{"formula": "Ba₄SbAsO", "sg": "Cmcm", "xc": "r²SCAN+rVV10", "Pugh's ductility index (B/G)": 1.83, "longitudinal elastic wave velocity (v_l) [km/s]": 3.64, "transverse elastic wave velocity v_t [km/s]": 2.05, "mean sound speed [km/s]": 2.28, "Debye temperature [K]": 209, "κ_min [W/m·K]": 0.41}
{"formula": "Ba₂ZnIn₃Sn₄", "sg": "P4̄m2", "xc": "r²SCAN", "remark": "metallic, and in good metals electrons carry most of the heat", "Pugh's ductility index (B/G)": 2.96, "longitudinal elastic wave velocity (v_l) [km/s]": 3.12, "transverse elastic wave velocity v_t [km/s]": 1.50, "mean sound speed [km/s]": 1.69, "Debye temperature [K]": 161, "κ_min [W/m·K]": 0.35}
{"formula": "Sc₆Ge₂PTe₃", "sg": "C2/m", "xc": "r²SCAN", "remark": "metallic, and in good metals electrons carry most of the heat", "Pugh's ductility index (B/G)": 1.51, "longitudinal elastic wave velocity (v_l) [km/s]": 5.35, "transverse elastic wave velocity v_t [km/s]": 3.17, "mean sound speed [km/s]": 3.51, "Debye temperature [K]": 369, "κ_min [W/m·K]": 0.81}
{"formula": "La6In5Sn", "sg": "Cmmm", "xc": "r²SCAN", "remark": "metallic, and in good metals electrons carry most of the heat", "Pugh's ductility index (B/G)": 3.65, "longitudinal elastic wave velocity (v_l) [km/s]": 3.19, "transverse elastic wave velocity v_t [km/s]": 1.43, "mean sound speed [km/s]": 1.61, "Debye temperature [K]": 153, "κ_min [W/m·K]": 0.34}
{"formula": "Y₂Mn₂Si₂C", "sg": "C2/m", "xc": "r²SCAN", "remark": "metallic, and in good metals electrons carry most of the heat", "Pugh's ductility index (B/G)": 1.47, "longitudinal elastic wave velocity (v_l) [km/s]": 6.09, "transverse elastic wave velocity v_t [km/s]": 3.64, "mean sound speed [km/s]": 4.02, "Debye temperature [K]": 471, "κ_min [W/m·K]": 1.1}
{"formula": "Ca₂Pd₂Ga", "sg": "C2/c", "xc": "r²SCAN", "remark": "metallic, and in good metals electrons carry most of the heat", "Pugh's ductility index (B/G)": 2.28, "longitudinal elastic wave velocity (v_l) [km/s]": 4.37, "transverse elastic wave velocity v_t [km/s]": 2.30, "mean sound speed [km/s]": 2.57, "Debye temperature [K]": 276, "κ_min [W/m·K]": 0.65}
{"formula": "Sr₂Ni₃PtGe₄", "sg": "P4̄m2", "xc": "r²SCAN", "remark": "metallic, and in good metals electrons carry most of the heat", "Pugh's ductility index (B/G)": 2.35, "longitudinal elastic wave velocity (v_l) [km/s]": 4.39, "transverse elastic wave velocity v_t [km/s]": 2.29, "mean sound speed [km/s]": 2.56, "Debye temperature [K]": 292, "κ_min [W/m·K]": 0.73}
{"formula": "thallium bismuth ditelluride", "sg": "R3̄m", "xc": "r²SCAN+rVV10", "Pugh's ductility index (B/G)": 1.71, "longitudinal elastic wave velocity (v_l) [km/s]": 2.79, "transverse elastic wave velocity v_t [km/s]": 1.60, "mean sound speed [km/s]": 1.78, "Debye temperature [K]": 162, "κ_min [W/m·K]": 0.31}
{"formula": "La3Ni2Zn2Si4", "sg": "Immm", "xc": "r²SCAN", "remark": "metallic, and in good metals electrons carry most of the heat", "Pugh's ductility index (B/G)": 1.61, "longitudinal elastic wave velocity (v_l) [km/s]": 5.39, "transverse elastic wave velocity v_t [km/s]": 3.14, "mean sound speed [km/s]": 3.48, "Debye temperature [K]": 385, "κ_min [W/m·K]": 0.90}
{"formula": "FeNi₃", "sg": "R3̄m", "xc": "r²SCAN", "remark": "metallic, and in good metals electrons carry most of the heat", "Pugh's ductility index (B/G)": 2.27, "longitudinal elastic wave velocity (v_l) [km/s]": 6.06, "transverse elastic wave velocity v_t [km/s]": 3.19, "mean sound speed [km/s]": 3.57, "Debye temperature [K]": 480, "κ_min [W/m·K]": 1.4, "lab value": "FeNi3 (phase not stated): Debye temperature = 400 K (calorimetric, approximate value, specific heat)"}
{"formula": "Sr₂Al₂GeO₇", "sg": "P2₁", "xc": "r²SCAN", "Pugh's ductility index (B/G)": 1.93, "longitudinal elastic wave velocity (v_l) [km/s]": 6.42, "transverse elastic wave velocity v_t [km/s]": 3.55, "mean sound speed [km/s]": 3.96, "Debye temperature [K]": 490, "κ_min [W/m·K]": 1.3}
{"formula": "C₁₂H₃₂N₂O₉", "sg": "C2", "xc": "r²SCAN+rVV10", "Pugh's ductility index (B/G)": 1.99, "longitudinal elastic wave velocity (v_l) [km/s]": 4.55, "transverse elastic wave velocity v_t [km/s]": 2.49, "mean sound speed [km/s]": 2.78, "Debye temperature [K]": 418, "κ_min [W/m·K]": 1.4}